Simulation summary

| Compound | Case | Theory | Minimum O-Sn distance between adsorbate O and surface Sn [Å] | Shortest adsorbate O–surface O bond length [Å] |
|---|---|---|---|---|
| O/rutile-SnO$_{2}$(110) (clean surface) | 0.78/nm² coverage | r²SCAN+rVV10 | 2.10 | 1.47 |